First-principles data

1. reaction MoO2(acac)2* → MoO2(CH3C(O)CHC(CH2)O)(acac)* + H* on Mo(321) precovered with 7.8 H per nm², 1.67 nm² cell, acac: acetylacetonate: r2SCAN+rVV10//rev-vdW-DF2 (remark: the same calculation in rev-vdW-DF2 missed its lab check on clean surfaces' barriers; the barrier may be far too high, as the path may not begin at the reactant's lowest pose; the clean surface was searched harder than the layer; further bonds break past the saddle) TS energy shift, covered minus clean surface, gas-referenced 1.27 eV
2. the reaction AlH3(N(CH3)3)* → AlH2(N(CH3)3)* + H* on Al-terminated Al3Ta(110) precovered with 7.2 Br per nm², 1.4 nm² cell: rev-vdW-DF2 (remark: this method missed its lab check on clean surfaces' barriers; the layer has a lower arrangement that the search missed; the surface itself rearranges; may include a further rebuilding of the surface; it binds differently on the clean surface; the clean surface's value is doubtful) TS energy shift, covered minus clean surface, gas-referenced 1.13 eV
3. bond scission in Ni(CH2CHCH2)2* to give Ni(CH2CHCH2)* and CH2CHCH2* on Si-terminated NiSi2(111) with a pre-existing Cl adlayer of 7.8 atoms per nm², surface cell area 1.15 nm²: r2SCAN+rVV10//rev-vdW-DF2 (remark: the same calculation in rev-vdW-DF2 missed its lab check on clean surfaces' barriers; the surface itself rearranges; the layer rearranges into a higher form than its reference, and a lower one may exist; it binds differently on the clean surface) TS energy shift, covered minus clean surface, gas-referenced 3.45 eV
4. dissociation of SiH3N(CH3)2* into N(CH3)2* and SiH3* on the Si-terminated TaSi2(10-12) slab precovered by CH3O at 7.9 per nm², surface cell area 1.53 nm²: optB88-vdW//rev-vdW-DF2 (remark: the same calculation in rev-vdW-DF2 missed its lab check on clean surfaces' barriers; the layer has a lower arrangement that the search missed; the surface itself rearranges; counts from the reactant's rearranged layer; the top may be too high, as its layer is in a higher form than the reactant's; the search may have missed a lower arrangement of the layer; may include a further rebuilding of the surface; only an estimate, as no saddle converged; it binds differently on the clean surface) TS energy shift, covered minus clean surface, gas-referenced 2.30 eV
5. reaction Ni(dmap)* → Ni* + dmap* on Ni/Si-terminated NiSi(111) precovered with 10.4 O per nm², 1.16 nm² cell, dmap: 1-dimethylamino-2-propoxide: r2SCAN+rVV10//rev-vdW-DF2 (remark: the same calculation in rev-vdW-DF2 missed its lab check on clean surfaces' barriers; the layer has a lower arrangement that the search missed; the surface itself rearranges; the layer rearranges into a lower form than its reference; the search may have missed a lower arrangement of the layer; may include a further rebuilding of the surface; the clean surface was searched harder than the layer; only an estimate, as no saddle converged) TS energy shift, covered minus clean surface, gas-referenced -0.29 eV
6. reaction Co(tmeda)Cl2* → Co(CH3N(CH2)CH2CH2N(CH3)CH3)Cl2* + H* on Si-terminated CoSi2(111) precovered with 8.1 H per nm², 1.49 nm² cell, tmeda: tetramethylethylenediamine: optB88-vdW//rev-vdW-DF2 (remark: the same calculation in rev-vdW-DF2 missed its lab check on clean surfaces' barriers; the layer has a lower arrangement that the search missed; the barrier may be far too high, as the path may not begin at the reactant's lowest pose; the clean surface was searched harder than the layer; the clean surface's value is doubtful) TS energy shift, covered minus clean surface, gas-referenced 0.67 eV
7. decomposition of SiH3* to SiH2* + H* on Ru/Si-terminated RuSi(110) in the CsCl structure type, preloaded with 14.4 Si/nm², surface cell area 0.97 nm²: RPBE//rev-vdW-DF2 (remark: the barrier may be too high, as the path starts above the reactants' lowest state) TS energy shift, covered minus clean surface, gas-referenced 1.10 eV
8. CH3OH* dissociating to CH2OH* + H* on Rh(111) at 2.5 Me-amd/nm², 1.57 nm² cell, Me-amd: N,N'-dimethylacetamidinate: r2SCAN+rVV10//rev-vdW-DF2 (remark: the same calculation in rev-vdW-DF2 missed its lab check on clean surfaces' barriers; the slab's lower magnetic state isn't used; it binds differently on the clean surface; the clean surface's cell may differ in width) TS energy shift, covered minus clean surface, gas-referenced 0.11 eV
9. surface reaction SiH3Cl* → SiH2Cl* + H* on CoSi (100), Co/Si-terminated, carrying 1.9 Cp per nm² beforehand, surface cell area 1.56 nm²: rev-vdW-DF2 (remark: this method missed its lab check on clean surfaces' barriers; the clean surface's value is doubtful; the clean surface's cell may differ in width) TS energy shift, covered minus clean surface, gas-referenced 0.01 eV
10. H elimination from adsorbed SiH3 to adsorbed SiH2 on Si-terminated IrSi(011) (lattice axes b < a < c) carrying 15.3 preadsorbed Si/nm², surface cell area 1.57 nm²: optB88-vdW//rev-vdW-DF2 (remark: the same calculation in rev-vdW-DF2 missed its lab check on clean surfaces' barriers; the layer is metastable; the clean surface's value is doubtful) TS energy shift, covered minus clean surface, gas-referenced 0.69 eV
11. Si3H8* → SiH3SiH2SiH2* + H* step on Si-terminated NbSi2(10-12) at a CH3 precoverage of 7.8 nm⁻², surface cell area 1.53 nm²: r2SCAN+rVV10//rev-vdW-DF2 (remark: the same calculation in rev-vdW-DF2 missed its lab check on clean surfaces' barriers; the surface itself rearranges; may include a further rebuilding of the surface; getting through the layer probably has a higher barrier; it binds differently on the clean surface; the top lies below the separated reactants or products) TS energy shift, covered minus clean surface, gas-referenced 1.13 eV
12. the reaction O2* → 2 O* on Ir(111) precovered with 3.1 acac per nm², 1.61 nm² cell, acac: acetylacetonate: rev-vdW-DF2 (remark: this method missed its lab check on clean surfaces' barriers; the layer has a lower arrangement that the search missed; counts from the reactant's rearranged layer; the search may have missed a lower arrangement of the layer; the clean surface's cell may differ in width) TS energy shift, covered minus clean surface, gas-referenced 0.04 eV
13. the reaction Cu(dmap)2* → Cu(dmap)* + dmap* on Al-terminated θ-CuAl2(001) precovered with 15.9 Al per nm², 1.83 nm² cell, dmap: 1-dimethylamino-2-propoxide: r2SCAN+rVV10//rev-vdW-DF2 (remark: the same calculation in rev-vdW-DF2 missed its lab check on clean surfaces' barriers; the surface itself rearranges; the clean surface was searched harder than the layer; it binds differently on the clean surface; the clean surface's value is doubtful) TS energy shift, covered minus clean surface, gas-referenced 0.41 eV
14. TiSi2(111) surface reaction SiH3N(CH3)2* → SiH2N(CH3)2* + H* (C54 structure, Si-terminated slab, 13.2 at./nm² of preadsorbed F), surface cell area 1.36 nm²: optB88-vdW//rev-vdW-DF2 (remark: the same calculation in rev-vdW-DF2 missed its lab check on clean surfaces' barriers; the layer has a lower arrangement that the search missed; the barrier may be too high, as the path starts above the reactants' lowest state; the surface itself rearranges; counts from the reactant's rearranged layer; the top may be too high, as its layer is in a higher form than the reactant's; the search may have missed a lower arrangement of the layer; may include a further rebuilding of the surface; the layer is metastable; the clean surface's value is doubtful) TS energy shift, covered minus clean surface, gas-referenced 0.50 eV
15. adsorbed Ru(acac)2(CO)2 → adsorbed Ru(acac)(CO)2 + adsorbed acac on Ru(10-15) pre-covered by B at 10.6 nm⁻², 1.69 nm² cell, acac: acetylacetonate: rev-vdW-DF2 (remark: this method missed its lab check on clean surfaces' barriers; the barrier may be too high, as the path starts above the reactants' lowest state; the surface itself rearranges; the search may have missed a lower arrangement of the layer; the clean surface was searched harder than the layer; DFT didn't follow the whole path; it binds differently on the clean surface; the clean surface's value is doubtful) TS energy shift, covered minus clean surface, gas-referenced 1.08 eV
16. reaction Sc(Me-amd)Cp2* → ScCp2* + Me-amd* on Al/Sc-terminated Al3Sc(111) precovered with 6.9 H per nm², 2.03 nm² cell, Me-amd: N,N'-dimethylacetamidinate: r2SCAN+rVV10//rev-vdW-DF2 (remark: the same calculation in rev-vdW-DF2 missed its lab check on clean surfaces' barriers; the search may have missed a lower arrangement of the layer; only an estimate, as no saddle converged; the clean surface's value is doubtful; further bonds break past the saddle; it binds differently on the clean surface) TS energy shift, covered minus clean surface, gas-referenced 1.29 eV
17. dissociation of adsorbed SiH3Cl into adsorbed SiH2Cl and adsorbed H on the Si-terminated (011) surface of PtSi (b < a < c setting) precovered with 5.1 F per nm², surface cell area 1.58 nm²: rev-vdW-DF2 (remark: this method missed its lab check on clean surfaces' barriers; it binds differently on the clean surface; the top lies below the separated reactants or products) TS energy shift, covered minus clean surface, gas-referenced 0.09 eV
18. surface reaction SiH3CH3* → CH3* + SiH3* over Si-terminated tetragonal MoSi2(112) pre-covered by 12.1 O atoms per square nanometre, surface cell area 1.24 nm²: rev-vdW-DF2 (remark: this method missed its lab check on clean surfaces' barriers; the layer has a lower arrangement that the search missed; the surface itself rearranges; may include a further rebuilding of the surface; only an estimate, as no saddle converged; it binds differently on the clean surface) TS energy shift, covered minus clean surface, gas-referenced -0.23 eV
19. reaction Ni(CH2CHCH2)(Cp)* → Ni(CH2CCH2)(Cp)* + H* on Ni-terminated δ-Ni2Si(100) (axes b < a < c) precovered with 1.9 CH2CHCH2 per nm², surface cell area 1.05 nm²: RPBE//rev-vdW-DF2 (remark: the layer rearranges into a higher form than its reference, and a lower one may exist; close to its periodic image, so may depend on the cell's size; DFT didn't follow the whole path; it binds differently on the clean surface) TS energy shift, covered minus clean surface, gas-referenced 1.54 eV
20. reaction SiO* → O* + Si* on Si-terminated Mo3Si(110) precovered with 11.8 O per nm², surface cell area 1.35 nm²: RPBE//rev-vdW-DF2 (remark: the layer has a lower arrangement that the search missed; the barrier may be too high, as the path starts above the reactants' lowest state; the saddle has no imaginary mode on a rigid slab; the surface itself rearranges; the layer rearranges into a higher form than its reference, and a lower one may exist) TS energy shift, covered minus clean surface, gas-referenced 1.04 eV
21. reaction TiBr4* → TiBr3* + Br* on Al-terminated γ-TiAl(110) precovered with 8.8 CH3 per nm², surface cell area 1.37 nm²: r2SCAN+rVV10//rev-vdW-DF2 (remark: the same calculation in rev-vdW-DF2 missed its lab check on clean surfaces' barriers; the surface itself rearranges; counts from the reactant's rearranged layer; the top may be too high, as its layer is in a higher form than the reactant's; the search may have missed a lower arrangement of the layer; may include a further rebuilding of the surface; the layer is metastable; only an estimate, as no saddle converged; the slab's lower magnetic state isn't used; it binds differently on the clean surface) TS energy shift, covered minus clean surface, gas-referenced 2.30 eV
22. the reaction Al(CH3CH(CH2)CH3)3* → Al(CH3CH(CH2)CH3)2* + CH3CH(CH2)CH3* on Al-terminated RuAl(100) precovered with 6.2 CO per nm², 1.61 nm² cell: r2SCAN+rVV10//rev-vdW-DF2 (remark: the same calculation in rev-vdW-DF2 missed its lab check on clean surfaces' barriers; the barrier may be far too high, as the path may not begin at the reactant's lowest pose; the layer rearranges into a higher form than its reference, and a lower one may exist; the clean surface was searched harder than the layer; only an estimate, as no saddle converged; it binds differently on the clean surface) TS energy shift, covered minus clean surface, gas-referenced 0.35 eV